First-principles data

[LAK on r²SCAN geometries] amorphous In-Ga-Zn oxide (In:Ga:Zn = 5:1:6), Zn atom (bonded to 4 O at 1.94 to 2.07 Å), defect-free, quenched sample 4 (remark: such values missed their lab check; a learned potential made the glass): electric quadrupole interaction constant C_Q(⁶⁷Zn) = -24.1 MHz
[LAK on r²SCAN geometries] amorphous InGaZnO4 (cooled at 270 K/ps), Zn atom (bonded to 5 O at 1.97 to 2.28 Å), defect-free, quenched sample 7 (remark: such values missed their lab check; a learned potential made the glass): electric quadrupole interaction constant C_Q(⁶⁷Zn) = -15.7 MHz